| compound | space group | method | result |
|---|---|---|---|
| AlGaMg14 | Amm2 | DFT-r2SCAN | Ga 4s PDOS per atom integrated over occupied states 1.7; centre of gravity of the occupied Ga 4s states with respect to the Fermi energy -5.95 eV; Ga 4p PDOS per atom integrated over occupied states 3.3; centre of gravity of the occupied Ga 4p states with respect to the Fermi energy -2.79 eV; Al 3p PDOS per atom integrated over occupied states 3.2; centre of gravity of the occupied Al 3p states with respect to the Fermi energy -2.79 eV |
| In4Pt4Dy | P6_3/mmc | DFT-r2SCAN | volume 20.1 Å^3/atom |
| Fe3CaN3 | P2_1/m | DFT-r2SCAN | calculated min. direct gap 0.39 eV |
| ZnMn6GeN2 | P4/mmm | DFT-r2SCAN | μ_0M_s 0.012 T; spin polarisation P(EF) 6 % |
| CuNi2TeO6 | P1 | r²SCAN+U | shortest Te–O bond length 1.89 Å; shortest Cu–O bond length 1.95 Å; shortest Ni–O bond length 2.00 Å |
| LaNiZn | C2/m | DFT-r2SCAN | Zn 3d PDOS per atom integrated over occupied states 9.9; centre of gravity of the occupied Zn 3d states with respect to the Fermi energy -7.18 eV |
| FeBeGe2O6 | C2/c | r²SCAN+U shifted to the HSE06 gap | photon energy at which the direct absorption coefficient reaches 1 μm⁻¹ 4.83 eV; calculated absorption onset relative to the band gap 1.96 eV; photon energy at which the direct absorption coefficient reaches 10 μm⁻¹ 5.66 eV; linear absorption coefficient (direct transitions, 589 nm) 0.00 per μm; photovoltaic efficiency limit of a 0.5 μm film from direct optical transitions 0.2 % |
| SrCaCuSe3 | Cmcm | r²SCAN+rVV10 | Re(ε) at 633 nm 2.5; imaginary part of the dielectric function at 633 nm 0.70 |
| Ba3Zn4Al2 | C2/m | DFT-r2SCAN | unscreened free-electron (Drude) plasma energy 3.06 eV; minimum principal-axis bare plasma energy ħω_p,min 1.94 eV; lowest plasmon energy 9.47 eV; plasmonic FOM (−Re ε/Im ε) at 633 nm 0.41; fraction of incident sunlight absorbed by an opaque specimen 43 %; light transmittance τv of a 10 nm layer 40 % |
| CdMg2K3F9 | P-3m1 | DFT-HSE06 | calculated band gap 7.68 eV |
| RhNiLa2 | P2_1/m | DFT-r2SCAN | Rh 4d PDOS per atom integrated over occupied states 8.4; centre of gravity of the occupied Rh 4d states with respect to the Fermi energy -2.48 eV |
| Zn2AgMg | P4mm | DFT-r2SCAN | ε2^inter(0.5 eV) 50; ε2^inter(0.75 eV) 73; ε2^inter(1 eV) 42; ε2^inter(1.25 eV) 43; ε2^inter(1.5 eV) 47; ε2^inter(2 eV) 31 |
| Ni10HfCa | Pmmm | DFT-r2SCAN | μ_0M_s 0.30 T; spin polarisation P(EF) -51 % |
| Pt2CoFe | P4/mmm | DFT-r2SCAN | absolute value of the spin moment μS at the Fe site (SOC included) 3.37 μ_B; absolute value of the spin moment μS at the Co site (SOC included) 2.12 μ_B; absolute value of the spin moment μS at the Pt site (SOC included) 0.38 μ_B; net spin moment μS from a spin-orbit calculation 5.96 μB per formula unit |
| BaLaCuTeSeS | Pnma | r²SCAN+rVV10 | m*h,∥c 0.79 mₑ; mh* (∥ a) 1.9 mₑ; hole effective mass along the b axis 2.1 mₑ |
| HfNiCuSi2 | I-4m2 | DFT-r2SCAN | EFG Vzz (Hf) 4.53 ×10²¹ V/m²; hafnium electric field gradient (EFG) asymmetry parameter 0.00; Hf quadrupolar coupling magnitude 369 MHz; highest zero-field quadrupole resonance frequency of the Hf nuclei 79.1 MHz; EFG Vzz (Ni) 0.61 ×10²¹ V/m²; nickel electric field gradient (EFG) asymmetry parameter 0.00 |